First-principles data

NdPt3Si2 (Imma) | r²SCAN | E_form -0.96 eV atom⁻¹
Nb5Si4 (Cmce) | r²SCAN | E_form -0.59 eV atom⁻¹
Nb2Fe4Co7 (R-3m) | PBE | E_form -0.02 eV atom⁻¹
Ni2As (P4/nmm) | r²SCAN | E_form -0.21 eV atom⁻¹
NdZnPO (R-3m) | PBE | E_form -1.81 eV atom⁻¹
HBO2 (P32) | r2SCAN+rVV10 | E_form -1.97 eV atom⁻¹; vs lab value: HBO2 (phase not stated): formation enthalpy -794.25 kJ/mol (298.15 K)
MgCoN (P42/mmc) | r²SCAN | E_form -0.33 eV atom⁻¹
Cs2KSb3 (C2) | HSEsol | E_form -0.46 eV atom⁻¹
RbCr(CO3)(OH)2 (Cmcm) | r2SCAN+U | E_form -1.80 eV atom⁻¹
Eu2HfZrO6 (Fm-3m) | PBE | E_form -3.20 eV atom⁻¹
NaLi2Be2H7 (I4/mmm) | r²SCAN | E_form -0.17 eV atom⁻¹
NbRuAs (F-43m) | r²SCAN | E_form -0.60 eV atom⁻¹
Cs2Sn2O3 (R-3m) | PBE | E_form -1.40 eV atom⁻¹
Co2Pd2Pt (P41212) | r²SCAN | E_form -0.04 eV atom⁻¹
Sr4NiCo2O9 (Cm) | r²SCAN | E_form -2.17 eV atom⁻¹
TiFe6Co3 (Cmmm) | PBE | E_form -0.11 eV atom⁻¹